First-principles data

A complex of a tin atom occupying a silicon lattice site and copper in an interstitial position (Sn<sub>Si</sub>–Cu<sub>i</sub>) in alpha-quartz silica (P3<sub>2</sub>21) (charge +2, spin 1/2, about C1 symmetry, nucleus: Sn with 4 O at 1.86 to 2.00 Å, part of the defect, 2.98 Å from the atom with the most spin) was studied in r2SCAN on HSE06 geometries, where its net spin within the atom's Voronoi cell equals 0.000 electrons.

Within PBEsol on HSE06 geometries, a complex of a titanium atom occupying a hafnium lattice site and fluorine in an interstitial position (Ti<sub>Hf</sub>–F<sub>i</sub>) in monoclinic hafnium oxide (P2<sub>1</sub>/c) (charge -2, spin 1/2, about C1 symmetry, nucleus: F with 3 Hf at 2.19 to 2.37 Å and 5 O at 2.28 to 2.52 Å, part of the defect, 3.25 Å from the atom with the most spin) is found to have a net spin within the atom's Voronoi cell of 0.005 electrons.

Within hybrid DFT (HSE06), a complex of a magnesium atom occupying a silicon lattice site and a scandium atom occupying a silicon lattice site (MgSi–ScSi) in 4H-silicon carbide (4H polytype, charge 0, spin 3/2, on the hexagonal site of Si and the quasi-cubic site of Si, about Cs symmetry, nucleus: Si with 4 C at 1.82 to 1.89 Å, 1.82 Å from the atom with the most spin, mean of 2 alike) (remark: the ground state is unsure) is found to have a net spin within the atom's Voronoi cell of 0.005 electrons, a local s-channel spin population (PAW-sphere projection) of -0.003 electrons, a N<sub>p</sub>↑ − N<sub>p</sub>↓ in the atom's PAW sphere of -0.008 electrons and a d-projected spin magnetization within the atom's PAW sphere of 0.011 electrons.

Within r2SCAN on HSE06 geometries, a manganese atom occupying a titanium lattice site (MnTi) in antiferrodistortive strontium titanate (charge 0, spin 3/2, about C1 symmetry, nucleus: Ti with 6 O at 1.87 to 2.04 Å, 3.87 Å from the atom with the most spin, mean of 3 alike) (remark: some of the distortion may be the host's own; its structure isn't quite that of the measured centre) is found to have a net spin within the atom's Voronoi cell of 0.002 electrons.

An iridium atom occupying a silicon lattice site (IrSi) in zincblende SiGe (F-43m) (an ordered alloy, charge 0, spin 1/2, about C3v symmetry, nucleus: Ge with 1 Ir at 2.39 Å and 3 Si at 2.39 Å, 2.39 Å from the atom with the most spin) was studied in hybrid DFT (HSE06), where its net spin within the atom's Voronoi cell equals 0.166 electrons, its local s-channel spin population (PAW-sphere projection) equals 0.011 electrons, its N<sub>p</sub>↑ − N<sub>p</sub>↓ in the atom's PAW sphere equals 0.078 electrons and its d-projected spin magnetization within the atom's PAW sphere equals -0.001 electrons.

An osmium atom occupying an indium lattice site (OsIn) in bixbyite indium oxide (Ia-3) (charge +1, spin 1, on the In site with 6 O at a mean 2.18 Å, about Ci symmetry, nucleus: In with 6 O at 2.12 to 2.29 Å, 3.35 Å from the atom with the most spin, mean of 2 alike) was studied in DD-PBE0 on HSE06 geometries, where its net spin within the atom's Voronoi cell equals 0.012 electrons.

Within PBEsol on HSE06 geometries, a complex of substitutional zinc and nickel in an interstitial position (Zn<sub>Si</sub>–Ni<sub>i</sub>) in c-silicon (charge -1, spin 1/2, about Cs symmetry, nucleus: Si with 4 Si at 2.36 Å, 5.88 Å from the atom with the most spin, mean of 2 alike) is found to have a net spin within the atom's Voronoi cell of 0.020 electrons.

Within hybrid DFT (HSE06), Zn on Ga's site next to Zr on Ga's site in beta-Ga2O3 (C2/m) (charge +1, spin 1/2, on the Ga site with 4 O at a mean 1.84 Å and the Ga site with 6 O at a mean 2.00 Å, about C1 symmetry, nucleus: Ga with 6 O at 1.92 to 2.06 Å, 2.02 Å from the atom with the most spin) is found to have a net spin within the atom's Voronoi cell of -0.005 electrons, a local s-channel spin population (PAW-sphere projection) of -0.003 electrons and a N<sub>p</sub>↑ − N<sub>p</sub>↓ in the atom's PAW sphere of -0.005 electrons.